Calculated properties

The reaction O-Zr(NEtMe)3* + H → O-Zr(NEtMe)2(NMeCHMe)* + H2 (hydrogen abstraction by a radical; following O-H* + Zr(NEtMe)4 → O-Zr(NEtMe)3* + HNEtMe; the grafted Zr is bonded to one O and one OH of the surface) on α-cristobalite SiO2(101) surface with 4.9 single silanol groups/nm² (simulation box cross-sectional area: 1.63 nm2) was studied in r2SCAN+rVV10, where its change in the cell's outward dipole (after the step, with any gaseous product gone, from the surface before the step) equals 0.07 e Å.